Calculated properties

B2GP-PLYP-D3(BJ)//ωB97X-D3(BJ) predicts that the unimolecular decomposition of HfCl4(C2H4)(g) to HfCl3(C2H4)(g) and Cl(g) (remark: not checked against measurements) has a BDE(0 K) of 4.20 eV.
PBEsol on HSE06 geometries gives the B-As pair (B_Si–As_Si) in alpha-quartz silica (charge +1, spin 1/2, about C1 symmetry, nucleus: Si with 4 O at 1.59 to 1.70 Å, 1.7 Å from the atom with the most spin) (remark: HSE06, which gave the structure, may spread the hole too far; the isotropic part lacks core polarization) a ²⁹Si isotropic hyperfine coupling constant of 16.7 MHz and a ²⁹Si anisotropic hyperfine parameter b (with A∥ = a + 2b) of -0.48 MHz.